With HSE06 on r2SCAN geometries, we obtain for a Zn atom (bonded to 5 O; to 4 O without the defect; 2.16 Å from the defect) at interstitial H (charge -1; as a hydroxyl; nearest metals Zn at 2.2 Å, Ga at 2.4 Å, Ga at 2.6 Å, In at 2.7 Å and Ga at 3.1 Å) in amorphous InGaZnO₄ (remark: such values missed their lab check; a learned potential made the glass; the structure isn't a minimum in HSE06; metals trap two of the electrons, and in HSE06 such forms are almost never as stable as charge +1; includes a lasting rearrangement of the glass) a ⁶⁷Zn quadrupole coupling constant (C_Q) of 22.0 MHz.